First-principles data

At the PBEsol level, KNO2 (space group Amm2) (remark: without LO-TO splitting) shows a highest phonon wavenumber at q = 0 (without LO–TO splitting) of 1323 1/cm.
At the LDA level, SrOsRuO₆ (space group P312, no. 149) shows a bulk modulus B of 109 GPa.